Task: estimate the ωB97M-V/SMD//B3LYP-D4 result for the aqueous cleavage of the Ti-N bond of Ti(OH)3-NH2 (a cluster model of the oxidised surface of a nitride of Ti) by HO2⁻ (keeping its O-O bond) (pathway with the entering group first bound to the metal, at 1 M etchant with 3 more explicit waters) (remark: this method missed its lab check; the change with temperature is unreliable; the metal has fewer neighbors than in many solids, so may react far more easily than its film; the metal may hold too few waters; ωB97M-V's barriers on metals are below measured ones).
Answer: Gibbs energy barrier at 80 °C (largest rise from the reactants or any minimum reached first) 45.9 kJ/mol and log10 of the Eyring rate per bond in s⁻¹ (80 °C, 1 mol/L of etchant) 6.1

Task: estimate the ωB97M-V/SMD//B3LYP-D4 result for the aqueous cleavage of the Si-O bond of Si(OSiH3)2(SiH3)-OSiH3 (a cluster model of silicon's native oxide) by acid hydrolysis with H3O⁺ (3 extra explicit H2O, [etchant] = 1 M, associative pathway) (remark: this method missed its lab check; the change with temperature is unreliable; probably too high, as the hydronium must stay beside the bond).
Answer: Gibbs energy barrier at 80 °C (largest rise from the reactants or any minimum reached first) 108.6 kJ/mol, log10 of the Eyring rate per bond in s⁻¹ (80 °C, 1 mol/L of etchant) -3.2, Gibbs energy barrier at 160 °C (largest rise from the reactants or any minimum reached first) 125.3 kJ/mol and log10 of the Eyring rate per bond in s⁻¹ (160 °C, 1 mol/L of etchant) -2.2

Task: estimate the ωB97M-V/SMD//B3LYP-D4 result for the Si(CH3)3-OSiH3 + H2O reaction (aqueous, NH3-assisted, Si-O cleavage, low-k OSG cluster model) (explicit solvation by 3 extra waters, 1 molar etchant, direct channel, not via an adduct) (remark: this method missed its lab check; the change with temperature is unreliable).
Answer: Gibbs energy barrier at 80 °C (largest rise from the reactants or any minimum reached first) 103.9 kJ/mol and log10 of the Eyring rate per bond in s⁻¹ (80 °C, 1 mol/L of etchant) -2.5

Task: estimate the ωB97M-V/SMD//B3LYP-D4 result for the oxidation of the Ge–Si bond in Ge(OSiH3)2(SiH3)-SiH3 (a cluster model of native-oxide-covered SiGe) by aqueous H2O2 (3 additional explicit water molecules, 1 M etchant, stepwise oxidation) (remark: this method missed its lab check; the change with temperature is unreliable; ωB97M-V's barriers for Ge and SiGe are far above those from measured etch rates).
Answer: Gibbs energy barrier at 80 °C (largest rise from the reactants or any minimum reached first) 105.6 kJ/mol and log10 of the Eyring rate per bond in s⁻¹ (80 °C, 1 mol/L of etchant) -2.8

Task: estimate the ωB97M-V/SMD//B3LYP-D4 result for the aqueous oxidation of the Ge-H bond of Ge(GeH3)2F-H (a cluster model of germanium) by peracetic acid (3 further explicit waters, etchant at 1 mol/L, multistep oxidation) (remark: this method missed its lab check; the change with temperature is unreliable; B3LYP-D4 and ωB97M-V disagree, so the saddle may be misplaced; probably too high, as this functional overestimates saddles with a long O-O bond; ωB97M-V's barriers for Ge and SiGe are far above those from measured etch rates).
Answer: Gibbs energy barrier at 80 °C (largest rise from the reactants or any minimum reached first) 134.2 kJ/mol and log10 of the Eyring rate per bond in s⁻¹ (80 °C, 1 mol/L of etchant) -7.0

Task: estimate the ωB97M-V/SMD//B3LYP-D4 result for the aqueous cleavage of the Si-O bond of Si(OSiH3)(OH)2-OSiH3 (a cluster model of SiO2) by H2F3⁻ (3 further explicit waters, etchant at 1 mol/L, associative path) (remark: this method missed its lab check; the change with temperature is unreliable).
Answer: Gibbs energy barrier at 80 °C (largest rise from the reactants or any minimum reached first) 60.6 kJ/mol and log10 of the Eyring rate per bond in s⁻¹ (80 °C, 1 mol/L of etchant) 3.9

Task: estimate the ωB97M-V/SMD//B3LYP-D4 result for the aqueous oxidation of the Ge-H bond of Ge(GeH3)(OH)2-H (a cluster model of germanium) by H2O2 (3 further explicit waters, etchant at 1 mol/L, one-step oxidation) (remark: this method missed its lab check; the change with temperature is unreliable; B3LYP-D4 and ωB97M-V disagree, so the saddle may be misplaced; probably too high, as this functional overestimates saddles with a long O-O bond; ωB97M-V's barriers for Ge and SiGe are far above those from measured etch rates).
Answer: Gibbs energy barrier at 80 °C (largest rise from the reactants or any minimum reached first) 172.5 kJ/mol and log10 of the Eyring rate per bond in s⁻¹ (80 °C, 1 mol/L of etchant) -12.6

Q: What does ωB97M-V/SMD//B3LYP-D4 give for the aqueous cleavage of the Si-Si bond of Si(SiH3)(OH)2-SiH3 (a cluster model of silicon) by HF with HCl (3 further explicit waters, etchant at 1 mol/L, its parts already together, associative path) (remark: this method missed its lab check; the change with temperature is unreliable)?
A: The Gibbs energy barrier at 80 °C (largest rise from the reactants or any minimum reached first) is 95.3 kJ/mol and the log10 of the Eyring rate per bond in s⁻¹ (80 °C, 1 mol/L of preassociated etchant) is -1.2.

Q: What does ωB97M-V/SMD//B3LYP-D4 give for the Si–N scission reaction between F⁻ and a water-solvated silicon nitride cluster (Si(NH2)2(OH)-N(SiH3)2) (3 extra explicit H2O, [etchant] = 1 M, associative pathway) (remark: this method missed its lab check; the change with temperature is unreliable; ωB97M-V's Si-N barriers are far below those from measured etch rates)?
A: The Gibbs energy barrier at 80 °C (largest rise from the reactants or any minimum reached first) is 98.8 kJ/mol and the log10 of the Eyring rate per bond in s⁻¹ (80 °C, 1 mol/L of etchant) is -1.7.

Task: estimate the ωB97M-V/SMD//B3LYP-D4 result for the reaction of F⁻(aq) with the low-k SiOCH model cluster Si(OSiH3)(OH)2-CH3 that breaks the Si–C bond (3 extra explicit H2O, [etchant] = 1 M, associative pathway) (remark: this method missed its lab check; the change with temperature is unreliable).
Answer: Gibbs energy barrier at 80 °C (largest rise from the reactants or any minimum reached first) 175.4 kJ/mol and log10 of the Eyring rate per bond in s⁻¹ (80 °C, 1 mol/L of etchant) -13.1

Task: estimate the ωB97M-V/SMD//B3LYP-D4 result for the reaction of the OH⁻ anion with Hf(OH)3–OHf(OH)3 (model compound for HfO2) that cleaves the Hf–O linkage in water (reactants plus 2 explicit H2O, etchant conc. 1 M, hydrolysis route) (remark: this method missed its lab check; the change with temperature is unreliable; the metal has fewer neighbors than in many solids, so may react far more easily than its film; the metal may hold too few waters; ωB97M-V's barriers on metals are below measured ones; forms with a further bridge, which can be much lower, were left out).
Answer: Gibbs energy barrier at 80 °C (largest rise from the reactants or any minimum reached first) 58.6 kJ/mol and log10 of the Eyring rate per bond in s⁻¹ (80 °C, 1 mol/L of etchant) 4.2

Task: estimate the ωB97M-V/SMD//B3LYP-D4 result for the aqueous oxidation of the Si-Ge bond of SiH-Ge at a corner of a ten-atom cage cut from silicon and capped with H, as on a (111) face, with Si elsewhere (a cluster model of SiGe) by HO2⁻ (3 further explicit waters, etchant at 1 mol/L, multistep oxidation) (remark: this method missed its lab check; the change with temperature is unreliable; ωB97M-V's barriers for Ge and SiGe are far above those from measured etch rates).
Answer: Gibbs energy barrier at 80 °C (largest rise from the reactants or any minimum reached first) 70.9 kJ/mol and log10 of the Eyring rate per bond in s⁻¹ (80 °C, 1 mol/L of etchant) 2.4

Q: What does ωB97M-V/SMD//B3LYP-D4 give for the aqueous cleavage of the Ge-O bond of GeH2(SiH3)-OH (a cluster model of SiGe) by H2O2 (keeping its O-O bond) (3 further explicit waters, etchant at 1 mol/L, associative path) (remark: this method missed its lab check; the change with temperature is unreliable)?
A: The Gibbs energy barrier at 80 °C (largest rise from the reactants or any minimum reached first) is 104.7 kJ/mol and the log10 of the Eyring rate per bond in s⁻¹ (80 °C, 1 mol/L of etchant) is -2.6.

Task: estimate the ωB97M-V/SMD//B3LYP-D4 result for Si-N bond breaking by 2 HF (aqueous, Si3N4 cluster model Si(NH2)2(OH)-NHSiH3) (associative route in 1 M pre-associated etchant with 3 extra explicit solvent waters) (remark: this method missed its lab check; the change with temperature is unreliable; probably overstates the barrier, as another protonated group would leave first; ωB97M-V's Si-N barriers are far below those from measured etch rates).
Answer: Gibbs energy barrier at 80 °C (largest rise from the reactants or any minimum reached first) 51.2 kJ/mol and log10 of the Eyring rate per bond in s⁻¹ (80 °C, 1 mol/L of preassociated etchant) 5.3

Q: What does ωB97M-V/SMD//B3LYP-D4 give for H3PO4-induced Si–N bond breaking in water at the SiF-NH vertex of a Si4(NH)6 cage that represents silicon nitride and carries H at its remaining vertices (3 extra explicit H2O, [etchant] = 1 M, associative pathway) (remark: this method missed its lab check; the change with temperature is unreliable; ωB97M-V's Si-N barriers are far below those from measured etch rates)?
A: The Gibbs energy barrier at 80 °C (largest rise from the reactants or any minimum reached first) is 35.6 kJ/mol, the log10 of the Eyring rate per bond in s⁻¹ (80 °C, 1 mol/L of etchant) is 7.6, the Gibbs energy barrier at 160 °C (largest rise from the reactants or any minimum reached first) is 51.2 kJ/mol and the log10 of the Eyring rate per bond in s⁻¹ (160 °C, 1 mol/L of etchant) is 6.8.

Q: What does ωB97M-V/SMD//B3LYP-D4 give for the aqueous cleavage of the Si-N bond of Si(OH)3-NHSiH3 (a cluster model of silicon nitride) by water (helped by H3PO4) (3 further explicit waters, etchant at 1 mol/L, associative path) (remark: this method missed its lab check; the change with temperature is unreliable; ωB97M-V's Si-N barriers are far below those from measured etch rates)?
A: The Gibbs energy barrier at 80 °C (largest rise from the reactants or any minimum reached first) is 52.5 kJ/mol, the log10 of the Eyring rate per bond in s⁻¹ (80 °C, 1 mol/L of etchant) is 5.1, the Gibbs energy barrier at 160 °C (largest rise from the reactants or any minimum reached first) is 69.9 kJ/mol and the log10 of the Eyring rate per bond in s⁻¹ (160 °C, 1 mol/L of etchant) is 4.5.

Q: What does ωB97M-V/SMD//B3LYP-D4 give for the Hf–O bond-breaking reaction between OH⁻ and Hf(OH)3-OSi(OH)3 (hafnium silicate in the cluster approximation) under aqueous conditions (reactants plus 3 explicit H2O, etchant conc. 1 M, hydrolysis route) (remark: this method missed its lab check; the change with temperature is unreliable; the metal has fewer neighbors than in many solids, so may react far more easily than its film; the metal may hold too few waters; ωB97M-V's barriers on metals are below measured ones; forms with a further bridge, which can be much lower, were left out)?
A: The Gibbs energy barrier at 80 °C (largest rise from the reactants or any minimum reached first) is 56.8 kJ/mol and the log10 of the Eyring rate per bond in s⁻¹ (80 °C, 1 mol/L of etchant) is 4.5.

Task: estimate the ωB97M-V/SMD//B3LYP-D4 result for the aqueous oxidation of the Si-H bond of SiF3-H by H2O2 (3 further explicit waters, etchant at 1 mol/L, multistep oxidation) (remark: this method missed its lab check; the change with temperature is unreliable).
Answer: Gibbs energy barrier at 80 °C (largest rise from the reactants or any minimum reached first) 86.8 kJ/mol and log10 of the Eyring rate per bond in s⁻¹ (80 °C, 1 mol/L of etchant) 0.0

Q: What does ωB97M-V/SMD//B3LYP-D4 give for SiGe etching in water (cluster GeH2(SiH3)-SiH3, Ge-Si bond broken by 2 HF) (3 additional explicit water molecules, 1 M preassociated etchant, direct pathway without adduct formation) (remark: this method missed its lab check; the change with temperature is unreliable; ωB97M-V's barriers for Ge and SiGe are far above those from measured etch rates)?
A: The Gibbs energy barrier at 80 °C (largest rise from the reactants or any minimum reached first) is 187.7 kJ/mol and the log10 of the Eyring rate per bond in s⁻¹ (80 °C, 1 mol/L of preassociated etchant) is -14.9.

Task: estimate the ωB97M-V/SMD//B3LYP-D4 result for the splitting of the Si(OH)2-Si bond by OH⁻ at a (100)-type edge atom of a water-solvated ten-atom silicon cage with dangling bonds saturated by hydrogen (3 extra explicit H2O, [etchant] = 1 M, associative pathway) (remark: this method missed its lab check; the change with temperature is unreliable).
Answer: Gibbs energy barrier at 80 °C (largest rise from the reactants or any minimum reached first) 63.1 kJ/mol and log10 of the Eyring rate per bond in s⁻¹ (80 °C, 1 mol/L of etchant) 3.5

Q: What does ωB97M-V/SMD//B3LYP-D4 give for the joint attack of HF and H3O⁺ on Si(OH)3-OAl(OH)2(H2O) (a cluster representing aluminum silicate) that breaks the Si–O bond in water (associative route in 1 M pre-associated etchant with 3 extra explicit solvent waters) (remark: this method missed its lab check; the change with temperature is unreliable; the metal has fewer neighbors than in many solids, so may react far more easily than its film; the metal may hold too few waters; forms with a further bridge, which can be much lower, were left out)?
A: The Gibbs energy barrier at 80 °C (largest rise from the reactants or any minimum reached first) is 62.7 kJ/mol and the log10 of the Eyring rate per bond in s⁻¹ (80 °C, 1 mol/L of preassociated etchant) is 3.6.

Q: What does ωB97M-V/SMD//B3LYP-D4 give for the cleavage of the Si–H bond in the Si(OSiH3)(SiH3)2–H cluster model of native silicon oxide by HF2⁻ in aqueous solution (3 extra explicit H2O, [etchant] = 1 M, associative pathway) (remark: this method missed its lab check; the change with temperature is unreliable; rough, as its top isn't a saddle)?
A: The Gibbs energy barrier at 80 °C (largest rise from the reactants or any minimum reached first) is 93.6 kJ/mol and the log10 of the Eyring rate per bond in s⁻¹ (80 °C, 1 mol/L of etchant) is -1.0.

Q: What does ωB97M-V/SMD//B3LYP-D4 give for the H3PO4-aided aqueous reaction of water with the SiBN model cluster B(OH)2-NHSiH3 that breaks the B–N bond (3 extra explicit H2O, [etchant] = 1 M, associative pathway) (remark: this method missed its lab check; the change with temperature is unreliable)?
A: The Gibbs energy barrier at 80 °C (largest rise from the reactants or any minimum reached first) is 71.4 kJ/mol, the log10 of the Eyring rate per bond in s⁻¹ (80 °C, 1 mol/L of etchant) is 2.3, the Gibbs energy barrier at 160 °C (largest rise from the reactants or any minimum reached first) is 87.1 kJ/mol and the log10 of the Eyring rate per bond in s⁻¹ (160 °C, 1 mol/L of etchant) is 2.5.

Q: What does ωB97M-V/SMD//B3LYP-D4 give for the aqueous In(OH)F(H2O)-OIn(OH)2(H2O) + H2O2 reaction (In–O cleaved, etchant O–O bond preserved, In2O3 cluster model) (pathway with the entering group first bound to the metal, at 1 M etchant with 3 more explicit waters) (remark: this method missed its lab check; the change with temperature is unreliable; the metal has fewer neighbors than in many solids, so may react far more easily than its film; the metal may hold too few waters; ωB97M-V's barriers on metals are below measured ones; forms with a further bridge, which can be much lower, were left out)?
A: The Gibbs energy barrier at 80 °C (largest rise from the reactants or any minimum reached first) is 54.0 kJ/mol and the log10 of the Eyring rate per bond in s⁻¹ (80 °C, 1 mol/L of etchant) is 4.9.